First-principles data

At the PBEsol level, BaNi₂Ge in P6₃/mmc, no. 194 shows a cell volume per atom of 19.9 Å³/atom.

At the mBEEF level, CsRbOsO4 in I-4 shows a CBM effective mass of 3.61 m₀.

At the HSE06 level, a (100)-oriented surface of matlockite-type BaFI (6.9 Å slab) shows an IP of 5.47 eV.

At the rVV10 level, a neutral W vacancy (next to 6 Se) in NbW3S2Se6 in Imm2 (24-atom cell) shows an average DOS within approximately ±0.4 eV of the Fermi level of 0.496 states/eV per atom.

At the r2SCAN level, L12 TaIr₃ in Pm-3m, no. 221 shows a formation energy from the elements of -0.74 eV atom⁻¹.

According to r2SCAN, the (110) surface of Ta2Se3 in P21/m (11.9 Å film) has a surface energy γ of 1.18 J/m^2.

At the rev-vdW-DF2 level, a free-standing 2D crystal of ordered WS₁.₅Te₀.₅ in C2/m, no. 12 (N = 2 layers) shows a direction-averaged hole mass m_h (harmonic mean) of 0.782 m₀.

According to HSE06, a neutral Te self-interstitial in SrRuTeO₆ in P312, no. 149 (27-site supercell) has a calculated largest E_g near the Fermi energy of 1.206 eV, a calculated energy gap between occupied and unoccupied states of 1.206 eV, a net spin magnetisation per cell of 4 μB and a largest local spin magnetic moment μ_spin of 1.282 μB.

At the PBEsol level, a neutral He interstitial in AgGaBr2I2 in P1 (30-atom cell, from the pure elements) shows an E_form of 0.20 eV.

According to r2SCAN, substitutional Ir on the Ru site in CaRuBN in P4/nmm, no. 129 (25% Ir-doped) has a lattice parameter a of 3.609 Å, a c of 7.976 Å, an average of the 8 shortest interatomic distances from the doping site of 2.416 Å and a volumetric strain based on volume per atom of 0.568 %.

At the r2SCAN level, Ir4Ni4Pd in I4/mmm shows a total magnetic moment per atom of 0.56 μ_B/atom.

At the GW (G₀W₀@r²SCAN) level, NbSi₁₅N₁₆O₈ in P1, no. 1 shows a calculated largest E_g near the Fermi energy of 2.950 eV and a calculated energy gap between occupied and unoccupied states of 2.713 eV.